Simulation summary

A neutral Al atom on Si's site in Cl-covered Si(110) (1.25 nm² cell) was studied in r2SCAN+rVV10 (remark: this method missed its lab check; includes the strain of a crowded layer), where its total-energy difference E_surface layer − E_6th layer equals -0.56 eV, its ΔE_seg(L6→L2), negative for favourable segregation equals 0.01 eV, its segregation energy from the sixth atomic layer to the third atomic layer, negative if favourable equals -0.07 eV, its segregation energy from the sixth to the fourth atomic layer, negative if favourable equals -0.06 eV and its segregation energy from the sixth atomic layer to the top atomic layer, with that site's Cl gone to the gas as ½ Cl2 (negative if favourable) equals 1.20 eV.
Within RPBE//r2SCAN+rVV10, a neutral Zn atom on Al's site in clean AlAs(110) (1.36 nm² cell) (remark: r2SCAN+rVV10 missed its lab check; may include the trapping of the dopant's carrier) is found to have a total-energy difference E_surface layer − E_6th layer of -0.46 eV, a ΔE_seg(L6→L2), negative for favourable segregation of 0.11 eV, a segregation energy from the sixth atomic layer to the third atomic layer, negative if favourable of 0.01 eV and a segregation energy from the sixth to the fourth atomic layer, negative if favourable of 0.00 eV.
Within r2SCAN+rVV10, a neutral Mg atom on Ga's site in clean (10-10)-oriented GaN surface (periodic surface cell, 1.32 nm²) (remark: this method missed its lab check; a carrier lies partly on the slab's underside; may include the trapping of the dopant's carrier) is found to have a total-energy difference E_surface layer − E_6th layer of -1.19 eV, a ΔE_seg(L6→L2), negative for favourable segregation of 0.03 eV, a segregation energy from the sixth atomic layer to the third atomic layer, negative if favourable of -0.38 eV and a segregation energy from the sixth to the fourth atomic layer, negative if favourable of -0.08 eV.
A neutral Be atom on Ga's site in clean (10-10)-oriented GaN surface (periodic surface cell, 1.32 nm²) was studied in RPBE//r2SCAN+rVV10 (remark: r2SCAN+rVV10 missed its lab check; a carrier lies partly on the slab's underside; may include the trapping of the dopant's carrier), where its total-energy difference E_surface layer − E_6th layer equals -1.27 eV, its ΔE_seg(L6→L2), negative for favourable segregation equals -0.22 eV, its segregation energy from the sixth atomic layer to the third atomic layer, negative if favourable equals -0.30 eV and its segregation energy from the sixth to the fourth atomic layer, negative if favourable equals -0.03 eV.
Within HSE06-D3(BJ)//r2SCAN+rVV10, a neutral Al atom on Ge's site in (110) face of germanium capped with hydrogen atoms (periodic surface cell, 1.36 nm²) (remark: r2SCAN+rVV10 missed its lab check) is found to have a total-energy difference E_surface layer − E_6th layer of 0.20 eV, a ΔE_seg(L6→L2), negative for favourable segregation of 0.07 eV, a segregation energy from the sixth atomic layer to the third atomic layer, negative if favourable of 0.03 eV, a segregation energy from the sixth to the fourth atomic layer, negative if favourable of 0.00 eV and a segregation energy from the sixth atomic layer to the top atomic layer, with that site's H gone to the gas as ½ H2 (negative if favourable) of 0.03 eV.
Within rev-vdW-DF2//r2SCAN+rVV10, a neutral Ge atom on Si's site in Cl-covered Si(110) (1.25 nm² cell) (remark: r2SCAN+rVV10 missed its lab check; includes the strain of a crowded layer) is found to have a total-energy difference E_surface layer − E_6th layer of 0.30 eV, a ΔE_seg(L6→L2), negative for favourable segregation of -0.03 eV, a segregation energy from the sixth atomic layer to the third atomic layer, negative if favourable of 0.01 eV and a segregation energy from the sixth to the fourth atomic layer, negative if favourable of 0.00 eV.
A neutral Zn atom on Al's site in clean (10-10)-oriented AlN surface (periodic surface cell, 1.23 nm²) was studied in HSE06-D3(BJ)//r2SCAN+rVV10 (remark: r2SCAN+rVV10 missed its lab check; a carrier lies partly on the slab's underside), where its total-energy difference E_surface layer − E_6th layer equals -2.03 eV, its ΔE_seg(L6→L2), negative for favourable segregation equals -0.23 eV and its segregation energy from the sixth to the fourth atomic layer, negative if favourable equals -0.43 eV.
Within rev-vdW-DF2//r2SCAN+rVV10, a neutral Sn atom on Si's site in H-covered Si(110) (1.25 nm² cell) (remark: r2SCAN+rVV10 missed its lab check) is found to have a segregation energy from the sixth atomic layer to the top atomic layer (negative if favourable) of 0.02 eV, a segregation energy from the sixth atomic layer to the second atomic layer (negative if favourable) of -0.11 eV, a segregation energy from the sixth atomic layer to the third atomic layer (negative if favourable) of -0.02 eV and a segregation energy from the sixth atomic layer to the fourth atomic layer (negative if favourable) of -0.01 eV.
Within HSE06-D3(BJ)//r2SCAN+rVV10, a neutral C atom on N's site in clean (10-10)-oriented AlN surface (periodic surface cell, 1.23 nm²) (remark: r2SCAN+rVV10 missed its lab check) is found to have a total-energy difference E_surface layer − E_6th layer of -0.99 eV, a ΔE_seg(L6→L2), negative for favourable segregation of -0.44 eV, a segregation energy from the sixth atomic layer to the third atomic layer, negative if favourable of -0.30 eV and a segregation energy from the sixth to the fourth atomic layer, negative if favourable of -0.09 eV.
A neutral Si atom on In's site in clean InP(001)-2×4 with mixed dimers (2.77 nm² cell) was studied in RPBE//r2SCAN+rVV10 (remark: r2SCAN+rVV10 missed its lab check), where its total-energy difference E_surface layer − E_6th layer equals 0.20 eV, its segregation energy from the sixth atomic layer to the second atomic layer (a fourfold site next to one cation) (negative if favourable) equals -0.26 eV, its segregation energy from the sixth atomic layer to the second atomic layer (a fourfold site next to two cations) (negative if favourable) equals -0.17 eV, its segregation energy from the sixth atomic layer to the second atomic layer (a threefold site next to one cation) (negative if favourable) equals 0.02 eV and its segregation energy from the sixth to the fourth atomic layer, negative if favourable equals -0.41 eV.
A neutral In atom on Ga's site in clean (10-10)-oriented GaN surface (periodic surface cell, 1.32 nm²) was studied in RPBE//r2SCAN+rVV10 (remark: r2SCAN+rVV10 missed its lab check), where its total-energy difference E_surface layer − E_6th layer equals -0.33 eV, its ΔE_seg(L6→L2), negative for favourable segregation equals -0.01 eV, its segregation energy from the sixth atomic layer to the third atomic layer, negative if favourable equals -0.12 eV and its segregation energy from the sixth to the fourth atomic layer, negative if favourable equals -0.01 eV.
A neutral C atom on Ge's site in Cl-covered Ge(110) (1.36 nm² cell) was studied in ωB97M-V//r2SCAN+rVV10 (remark: r2SCAN+rVV10 missed its lab check; includes the strain of a crowded layer), where its total-energy difference E_surface layer − E_6th layer equals -0.71 eV, its ΔE_seg(L6→L2), negative for favourable segregation equals -0.76 eV, its segregation energy from the sixth atomic layer to the third atomic layer, negative if favourable equals -0.24 eV and its segregation energy from the sixth to the fourth atomic layer, negative if favourable equals -0.10 eV.